With HSE06 hybrid DFT, we obtain for a Mn-on-Ga substitution neighboring an interstitial H atom (Mn$_{\mathrm{Ga}}$–H$_{\mathrm{i}}$) in hexagonal GaN (charge +1, spin 2, about Cs symmetry, nucleus: Ga with 4 N at 1.91 to 1.99 Å and 1 Mn at 2.72 Å, 2.72 Å from the atom with the most spin, mean of 2 alike) a ⁶⁹Ga quadrupole coupling constant of -20.7 MHz, an asymmetry parameter η of 0.86, an atomic spin population (Voronoi partitioning) of 0.005 electrons, a s-projected spin magnetization within the atom's PAW sphere of 0.001 electrons and an integrated d spin density inside the atomic PAW sphere of 0.004 electrons.